Calculated properties

crystal; method; remark; grain boundary energy [J/m²]
Σ11 (77-1)/(-5-57)[1-10] asymmetric tilt grain boundary in diamond-cubic Si; DFT (PBEsol); "not checked against measurements; a lower structure may exist; may depend on the cell's size"; 0.498